Q: What does LDA give for the (11-20) surface of NaBiS2 in R-3m (6.1 Å film)?
A: The ionization energy is 4.6 eV.

Task: estimate the RPBE result for the (0001) surface of hexagonal WSi2 in P6222 (8.8 Å film) (remark: doubtful: it includes the strain energy of another functional's geometry).
Answer: surface energy 1.8 J/m2

Q: What does PBEsol give for MgZn2-type ZrRu2?
A: The density of states within about 0.4 eV of the Fermi level is 1.010 states/eV per atom.

Q: What does PBE give for the (11-20) face of ordered AlP0.2As0.6Sb0.2 in R3m (thickness t = 4.1 Å)?
A: The mean distance to the nearest neighbour is 2.413 Å, the distance between the film's outermost nuclei is 3.077 Å and the shortest distance between two atoms is 2.307 Å.

Q: What does LDA give for a neutral As vacancy in K4BePAs in R3m (28-atom cell, from the pure elements) (remark: doubtful: it includes the strain energy of another functional's geometry)?
A: The formation energy is 3.3 eV.

Task: estimate the PBEsol result for Br replacing S (next to 3 Sc) in a sheet of Sc2Ge2S5 (substitution level 1/20) (remark: doubtful: the moment doesn't fit the electron count, so bands are partly filled on this k-mesh).
Answer: net spin moment of the cell 0.556 μB and largest spin moment on one atom 0.091 μB

Q: What does HSE06 give for the (010) face of ordered Sb2Se1.5Te1.5 in C2/m (thickness t = 8.3 Å)?
A: The computed band gap is 1.4 eV.
Measurements on bulk Sb2Se1.5Te1.5 (alloy) find an optical gap of 0.09 eV (optical properties).

Q: What does PBEsol give for cubic dicalcium silicide?
A: The volume is 30 Å³/atom.

Task: estimate the GFN1-xTB (tight binding) result for CuAg3I4 in P-43m.
Answer: mean electron effective mass 0.30 m_e

Q: What does r2SCAN+rVV10 give for a two-dimensional crystal of TaRhS4 (remark: doubtful: it includes the strain energy of another functional's geometry)?
A: The formation energy is -0.9 eV/atom.

Q: What does PBEsol give for Nb replacing Hf in AgHf2Sb3 in P-4m2 (substitution level 1/8)?
A: The density of states within about 0.4 eV of the Fermi level is 0.498 states/eV per atom.

Q: What does rev-vdW-DF2 give for a two-dimensional crystal of MoSeTe in C2/m (1-layer)?
A: The formation energy is -0.4 eV/atom.

Task: estimate the PBE result for the (110) face of Li2PdAl in F-43m (thickness t = 4.3 Å).
Answer: surface energy 0.8 J/m2

Q: What does r2SCAN+D3(BJ) give for Mo4Se3Te5 in Pm?
A: The lattice constant a is 6.162 Å, the lattice constant b is 3.418 Å, the lattice constant c is 13.59 Å and the β of the conventional cell is 92.56 °.

Q: What does r²SCAN give for the (001) face of CdO (cadmium monoxide) in P42/mnm (thickness t = 7.2 Å)?
A: The ionization energy is 5.9 eV.

Q: What does PBEsol+U+D3 give for AgCu3O2 in R-3m?
A: The elastic constant C13 is 112.0 GPa, the elastic constant C33 is 171.4 GPa, the elastic constant C44 is 3.16 GPa, the Poisson's ratio (Hill average) is 0.467, the longitudinal speed of sound in a polycrystal is 4.020 km/s and the transverse speed of sound in a polycrystal is 1.001 km/s.

Task: estimate the PET-MAD-S 1.6 (machine-learned potential) result for Sc3GaAlN5 in Cm.
Answer: volume 10 Å³/atom

Q: What does PBEsol give for the (10-10) face of HfMnGe in P-62m (thickness t = 11.3 Å)?
A: The mean distance to the nearest neighbour is 2.544 Å, the distance between the film's outermost nuclei is 9.892 Å and the shortest distance between two atoms is 2.400 Å.

Task: estimate the r²SCAN result for the (010) face of anticotunnite disodium sulfide (thickness t = 10.8 Å) (remark: doubtful: it includes the strain energy of another functional's geometry).
Answer: surface energy 0.5 J/m2

Q: What does r²SCAN give for Tl replacing Cs in CsTaTe3 in P63/mmc (substitution level 1/6) (remark: doubtful: the cells may differ in a second way, such as a distortion that only some of them made, so their differences needn't come from the stated change)?
A: The lattice constant a is 8.155 Å, the lattice constant c is 6.366 Å, the mean distance from the doped site to its 12 nearest neighbours is 3.968 Å and the change in volume per atom is -2.094 %.

Task: estimate the PBE0@PBE result for the (110) face of GaP (gallium monophosphide) (thickness t = 9.7 Å).
Answer: computed smallest direct gap 3.082 eV
Measurements on bulk GaP (F-43m) find a smallest direct gap of 2.78 eV (298 K, at zone centre).

Task: estimate the MACE-MPA-0 (machine-learned potential) result for a two-dimensional crystal of FeNbSe4 in Cm (5 ML) (remark: doubtful: it includes the strain energy of another functional's geometry).
Answer: cleavage energy 0.0 J/m2

Task: estimate the PBE result for In2GaAl2Sb5 in R3m.
Answer: volume 33 Å³/atom

Q: What does PBE give for the (100) face of Ni2CuSn in Ama2 (thickness t = 8.6 Å)?
A: The work function is 4.6 eV.